{"compound": "AlF₃ in amorphous form", "system": "reaction AlBr3* → Al vacancy + AlBr3(g) at a top Al atom (originally bonded to 5 F), 1.39 nm² supercell", "method": "r2SCAN+rVV10", "remark": "not checked against measurements; a state may be metastable; one site of one small amorphous model", "desorption energy of the etch product [eV]": 2.99}
{"compound": "gas-phase reaction W(NMe2)6 → W(NMe2)5 + NMe2", "method": "a collision-limit estimate on ωB97M-V//PBE0-D3(BJ)", "remark": "not checked against measurements", "log10 of an upper bound on the high-pressure rate constant in s⁻¹ (200 °C)": -1.3, "log10 of an upper bound on the high-pressure rate constant in s⁻¹ (300 °C)": 2.7, "log10 of an upper bound on the high-pressure rate constant in s⁻¹ (400 °C)": 5.4}
{"compound": "underdense amorphous InGaZnO₄ of density 5.24 g/cm³", "system": "O atom (bonded to 1 In, 1 Ga and 1 Zn at 1.86 to 2.15 Å), no defects, quench #7", "method": "r²SCAN", "remark": "such values missed their lab check; a learned potential made the glass", "quadrupole coupling C_Q of ¹⁷O [MHz]": 3.36, "field-gradient asymmetry η": 0.87}
{"compound": "a-SiO₂ (4.1 OH/nm²)", "system": "band of the O-H stretch of weakly hydrogen-bonded OH bonded to Si (2 modes per cell) at the reacting site before the step O-H* + O-HfCl3* → (O)2HfCl2* + HCl (earlier: HfCl4 binds at O-H and loses Cl as HCl), 1.5 nm² surface cell", "method": "GGA-PBEsol", "remark": "not checked against measurements; one small patch, and a learned potential made the glass; rough, from few k-points", "infrared intensity (per cell, summed over both in-plane directions) [km/mol]": 660}
{"compound": "N(CH3)3 adsorbed on Mo(110)", "method": "rev-vdW-DF2", "zero-point energy change on adsorption [eV]": 0.04, "net Bader charge on the adsorbate [e]": -0.03, "work function change on adsorption (one adsorbate per 1.12 nm²) [eV]": -0.97, "highest harmonic wavenumber of the adsorbate [cm-1]": 3006}
{"compound": "amorphous In-Ga oxide (In:Ga = 2:1)", "system": "O atom (bonded to 2 In and 1 Ga at 1.86 to 2.12 Å) (the lower in coupling of 2 such), defect-free, quenched sample 2", "method": "r2SCAN with semicore states", "remark": "such values missed their lab check; a learned potential made the glass", "quadrupole coupling C_Q of ¹⁷O [MHz]": 3.10}
{"compound": "amorphous In-Ga-Zn oxide (In:Ga:Zn = 5:1:3)", "system": "Ga atom (bonded to 4 O; 2.98 Å from the defect) at interstitial H (charge +1; as a hydroxyl; nearest metals Zn at 2.4 Å, In at 2.7 Å, Ga at 2.8 Å, In at 2.8 Å and Zn at 3.0 Å)", "method": "LAK on r2SCAN geometries", "remark": "such values missed their lab check; a learned potential made the glass", "quadrupole coupling C_Q of ⁷¹Ga [MHz]": -13.0}
{"compound": "cubic Cu₃Pt", "space_group": "Pm3̄m, No. 221", "system": "Fuchs–Sondheimer p = 0, no grain-boundary scattering, averaged over orientations", "method": "r2SCAN+SOC + a Boltzmann size-effect model", "remark": "not checked against measurements; its bulk resistivity comes from a calculation that missed its lab check", "square-wire resistivity at 295 K (5 nm wide) [μΩ cm]": 22.6, "square-wire resistivity at 295 K (10 nm wide) [μΩ cm]": 13.5, "square-wire resistivity at 295 K (20 nm wide) [μΩ cm]": 8.73, "square-wire resistivity at 295 K (50 nm wide) [μΩ cm]": 5.84}
{"compound": "CH₃CH(CH₃)NCHCHNC(CH₂)CH₃ on Al/Co-terminated CoAl(110)", "method": "detailed balance with unit sticking on RPBE//rev-vdW-DF2", "remark": "the same calculation in rev-vdW-DF2 missed its lab check on binding energies", "log10 of the desorption rate constant in s⁻¹ (200 °C)": 6.4, "log10 of the desorption rate constant in s⁻¹ (300 °C)": 9.0, "log10 of the desorption rate constant in s⁻¹ (400 °C)": 10.8}
{"compound": "*CH₃CH₂I → *C₂H₅ + *I over Ir(111)", "method": "optB88-vdW//rev-vdW-DF2", "remark": "not checked against measurements", "reaction energy (each species adsorbed separately) [eV]": -1.26}
{"compound": "hydroxylated MgO(111) (13.1 bridging OH/nm²) after OH → Cl exchange at 6.6 sites per nm²", "system": "reaction OH(surface) + HCl(g) → Cl(surface) + H2O(g), 0.92 nm² supercell", "method": "r2SCAN+rVV10", "remark": "not checked against measurements", "mean reaction energy (from zero up to this coverage) [eV]": 0.17, "mean reaction energy (from 3.3 per nm² up to this coverage) [eV]": 0.56}
{"compound": "TaIrTe4", "space_group": "Pmn21", "system": "r2SCAN structure, axes a < b < c", "method": "r²SCAN", "remark": "without dispersion, so weakly bound layers or chains may lie too far apart; its Fermi surface is small, so slight doping could change this greatly", "ballistic conductance per area (across the (001) plane) [×10¹⁵ S/m²]": 0.0109, "ballistic conductance per area (across the (100) plane) [×10¹⁵ S/m²]": 0.0631, "ballistic conductance per area (across the (010) plane) [×10¹⁵ S/m²]": 0.00955, "ballistic conductance per area (across the (110) plane) [×10¹⁵ S/m²]": 0.0605, "ballistic conductance per area (across the (101) plane) [×10¹⁵ S/m²]": 0.0611, "ballistic conductance per area (across the (011) plane) [×10¹⁵ S/m²]": 0.0102}
{"compound": "the gas-phase ligand exchange Si(OCH3)4 + BH3 → SiH(OCH3)3 + BH2OCH3", "method": "PW6B95-D3(BJ)//ωB97X-D3(BJ)", "remark": "not checked against measurements", "activation enthalpy at 298 K (from separated reactants, singlet path) [kJ/mol]": -5.3}
{"compound": "t-Hf₀.₅Zr₀.₅O₂ (100) slab in vacuum (P42/nmc, 8 cation layers)", "system": "clean (2×1) surface unit cell, Hf planes alternating with Zr planes, indexed to a 3.6 × 3.6 × 5.2 Å bulk cell", "method": "r2SCAN+rVV10", "remark": "not checked against measurements; it may have no barrier to the lower form; only metastable", "mean bond length in cation layer 1 (counted from the face with the higher vacuum level) [Å]": 2.048, "mean bond length in cation layer 2 (counted from the face with the higher vacuum level) [Å]": 2.140, "mean bond length in cation layer 3 (counted from the face with the higher vacuum level) [Å]": 2.146, "mean bond length in cation layer 4 (counted from the face with the higher vacuum level) [Å]": 2.143, "mean bond length in cation layer 5 (counted from the face with the higher vacuum level) [Å]": 2.142, "mean bond length in cation layer 6 (counted from the face with the higher vacuum level) [Å]": 2.167}
{"compound": "hydroxylated (1̄11) facet of m-HfO₂ bearing 2.3 terminal and 2.3 bridging OH groups plus 2.3 adsorbed H₂O per nm²", "system": "C atom (in CHO2; bonded to H and 2 O) of reacted HCOOH (split into CHO2 (on Hf) and H (on O)), surface concentration Γ = 0.76 nm⁻²", "method": "PBEsol ΔSCF on r2SCAN+rVV10 geometries", "remark": "its lab check passed, but had no case like this; other products may be lower; less sure, as electrons probably drifted into a level that the hole pulls down", "core-level C 1s binding energy (from the vacuum level of the adsorbate-free surface, calibrated to one measured line) [eV]": 293.34}
{"compound": "the reaction Ru(CH2CHCHCH2)(PhEt)* → Ru(CH2CHCHCH2)* + PhEt* on Ru(0001) precovered with 3.8 NH per nm²", "system": "1.59 nm² cell, PhEt: ethylbenzene", "method": "optB88-vdW//rev-vdW-DF2", "remark": "the same calculation in rev-vdW-DF2 missed its lab check on clean surfaces' barriers; the clean surface was searched harder than the layer; the top lies below the separated reactants or products", "energy of the transition state less that on the clean surface, both relative to the gas [eV]": 1.08}
{"compound": "antipolar o-Hf₀.₅Zr₀.₅O₂ (Pbca) with Ti substituted at 6.25% of the cation sites", "system": "fully relaxed, single Hf₁₅Zr₁₅Ti₂O₆₄ SQS", "method": "r²SCAN", "remark": "not checked against measurements", "computed band gap (counting any defect levels) [eV]": 3.4}
{"compound": "clean TiO₂ anatase (101)", "system": "ordered monolayer of the carboxylic acid C7H6O2 (R-COOH → RCOO* + H*, R = phenyl, H* on a surface anion), areal density 5.17 nm⁻², 2-molecule supercell", "method": "rev-vdW-DF2", "remark": "this kind of calculation missed its lab check; such tilts were far too large; protons moved, so the layer isn't quite the equation's product", "mean tilt of the tails from the surface normal [degrees]": 15}
{"compound": "amorphous In-Ga-Zn oxide (In:Ga:Zn = 1:1:2)", "system": "O atom (bonded to 2 In and 2 Zn; 3.13 Å from the defect) at an O vacancy holding one H (charge -1; as H on metal; the missing O was bonded to 3 In and 1 Zn; nearest metals Zn at 1.9 Å, In at 2.2 Å, In at 2.6 Å, In at 3.1 Å and Zn at 3.7 Å)", "method": "HSE06 on r2SCAN geometries", "remark": "such values missed their lab check; a learned potential made the glass; metals trap two of the electrons, and in HSE06 such forms are almost never as stable as charge +1; includes a lasting rearrangement of the glass", "quadrupole coupling C_Q of ¹⁷O [MHz]": -2.28}
{"compound": "amorphous InGaZnO_x (In/Ga/Zn molar ratio 1/3/2)", "system": "Ga atom (neighbours O at 1.84, 1.84 and 1.90 Å; H at 1.55 Å; nearest metal Ga at 2.81 Å; 1.55 Å from the defect) at an O vacancy holding one H (charge 0; as H on metal; the missing O was bonded to 3 Ga; nearest metals Ga at 1.7 Å, Ga at 2.0 Å, Ga at 2.1 Å, Ga at 3.4 Å and Ga at 3.6 Å)", "method": "r²SCAN", "remark": "a learned potential made the glass; this form is never the stable one in HSE06", "net s spin on the atom (in its PAW sphere) [electrons]": 0.018, "net p spin on the atom (in its PAW sphere) [electrons]": 0.024, "net d spin on the atom (in its PAW sphere) [electrons]": 0.003}
{"compound": "bare Co(0001) surface", "system": "surface Co atom (bonded to 9 Co, and to C of the adsorbate; level with the adsorbate-free surface's top heavy atom; one of 3 alike) beside reacted SiMe3Cl (split into C2H6Si (on Co), CH3 (on Co) and Cl (on Co)), surface concentration Γ = 1.19 nm⁻²", "method": "RPBE ΔSCF on r2SCAN+rVV10 geometries", "remark": "its lab check passed, but had no case like this; other products may be lower; about the mean of a spin-split line", "core-level Co 2p3/2 binding-energy shift (relative to the substrate's own line) [eV]": -0.13}
{"compound": "H-terminated 4H-SiC(0001) (one H per surface Si atom)", "system": "etch step (*C)SiH3 + H(g) → *C• + SiH4(g) (H• breaking the last Si-C back bond, from the Si side; once the site has reacted with 2 H2), cell area 0.98 nm²", "method": "r2SCAN+rVV10", "remark": "this method missed its lab check on barriers; a lower path may exist; may include the relief of strain in an etched pit; on the hexagonally stacked one of this polytype's two terraces; other bonds change too; semilocal DFT tends to lower or remove radicals' barriers", "reverse barrier (from an intermediate) [eV]": 2.38}
{"compound": "solid C3H6Cl6Ge3 (SMILES [Cl][Ge]1([Cl])[CH2][Ge]([Cl])([Cl])[CH2][Ge]([Cl])([Cl])[CH2]1)", "system": "hypothetical P1̄ molecular crystal with 2 formula units in the primitive cell, packing taken from the Si analog", "method": "r2SCAN+rVV10//rev-vdW-DF2", "remark": "the same calculation in rev-vdW-DF2 missed its lab check on differences between like compounds; melting and decomposition are ignored", "log10 of the vapor pressure in Pa (25 °C)": -3.3, "log10 of the vapor pressure in Pa (75 °C)": -0.5, "log10 of the vapor pressure in Pa (125 °C)": 1.6, "log10 of the vapor pressure in Pa (175 °C)": 3.2, "sublimation temperature at a vapor pressure of 1 Torr [K]": 413}
{"compound": "one F atom replacing one O atom in a-In₂O₃", "system": "site: O, original coordination: 4 In (2.17, 2.18, 2.29, 2.37 Å)", "method": "r²SCAN", "remark": "a learned potential made the glass; not checked against measurements; one site in one model; in a larger cell the conduction band may take its electrons", "transition level below conduction band (+1/-1) [eV]": -1.60}
{"compound": "2H-molybdenum ditelluride", "space_group": "P6₃/mmc, No. 194", "system": "substitutional chlorine on the tellurium site", "method": "DD-RSH-CAM", "remark": "this method missed its lab check on levels", "emission width at 300 K (hole capture at charge 0) [eV]": 0.28}
{"compound": "hexagonal WC (tungsten carbide)", "space_group": "P6̄m2, No. 187", "system": "freestanding 1.85 nm (0001) film, 13 atomic layers, symmetric W termination", "method": "PBEsol on rescaled r2SCAN geometries", "remark": "this method missed its lab check on elements' work functions", "work function [eV]": 5.03}
{"compound": "the gas-phase ligand exchange Ir(CH2CHCH2)(CO)3 + Si2H6 → IrH(CO)3 + CH2CHCH2SiH2SiH3", "method": "PBE0-D3(BJ)//ωB97X-D3(BJ)", "remark": "not checked against measurements; part of the path wasn't followed, so the barrier may be higher; one step's saddle wasn't found in DFT", "transition-state enthalpy at 298 K (relative to the separated reactants, singlet path, step 2 of 2) [kJ/mol]": 86.3}
{"compound": "β-Si3N4(0001) with 6.0 NH2 and 6.0 NH per nm²", "system": "surface N atom (bonded to 2 H and Si, and to Al of the adsorbate; donating an H bond to N; level with the adsorbate-free surface's top heavy atom; one of 2 alike) beside the adsorbed product of the step N-H* + AlEt3 → N-AlEt2* + C2H6, coverage 0.67 per nm²", "method": "HSE06 ΔSCF on r2SCAN+rVV10 geometries", "remark": "its lab check passed, but had no case like this; the product may have lower forms", "core-level N 1s binding energy (from the vacuum level of the adsorbate-free surface, calibrated to one measured line) [eV]": 402.49, "core-level N 1s binding-energy shift (relative to the substrate's own line) [eV]": 2.06}
{"compound": "the aqueous cleavage of the Si-Si bond of SiF3-Si(SiH3)3 (a cluster model of silicon) by water", "system": "3 further explicit waters, in pure water, associative path", "method": "ωB97M-V/SMD//B3LYP-D4", "remark": "this method missed its lab check", "Gibbs energy barrier at 25 °C (largest rise from the reactants or any minimum reached first) [kJ/mol]": 69.1, "log10 of the Eyring rate per bond in s⁻¹ (25 °C, in pure water)": 0.7}
{"compound": "an intermediate of the gas-phase insertion SiH2(CH3)2 + SiH2 → CH3SiH(CH3)SiH3", "system": "singlet, with both the old and the new bonds", "method": "ωB97X-D3(BJ)", "Si-H distance (bond that the reaction breaks) [Å]": 2.04, "Si-H Mayer bond order (bond that the reaction breaks)": 0.19, "Si-Si distance (bond that the reaction forms) [Å]": 2.47, "Si-Si Mayer bond order (bond that the reaction forms)": 0.63, "Si-H distance (bond that the reaction forms) [Å]": 1.54, "Si-H Mayer bond order (bond that the reaction forms)": 0.75}
{"compound": "the gas-phase reaction Al(tBu)3 + NH3 → Al(tBu)2(NH2) + isobutane", "method": "transition-state theory on r2SCAN-D4//PBE0-D3(BJ)", "remark": "not checked against measurements; the barrier from the reactants' complex may be much higher", "log10 of the rate per molecule in s⁻¹ under 100 Pa of the co-reactant (200 °C)": 3.2, "log10 of the rate per molecule in s⁻¹ under 100 Pa of the co-reactant (300 °C)": 3.0, "log10 of the rate per molecule in s⁻¹ under 100 Pa of the co-reactant (400 °C)": 3.0}
{"compound": "Si at the Σ5 (310)[001] symmetric tilt grain boundary in fcc Rh", "system": "solute coverage of 1.09 nm⁻²", "method": "GGA-PBEsol", "remark": "the same calculation in r2SCAN missed its lab check", "segregation energy from its most stable site in bulk Rh (negative if bound) (most stable site) [eV]": -0.70}